Calculated properties

## zinc-blende GaP (F-43m), O on P's site next to Te on P's site, charge +1, spin 1/2, about C1 symmetry, nucleus: P with 4 Ga at 2.32 to 2.37 Å, 2.37 Å from the atom with the most spin
PBEsol on HSE06 geometries results
remark: this charge is never the stable one; the isotropic part lacks core polarization; in a test radical the isotropic part was over 25% off the all-electron value
isotropic hfcc a(³¹P): 51.6 MHz
axial hyperfine parameter b of phosphorus-31 (with A∥ = a + 2b): 13.5 MHz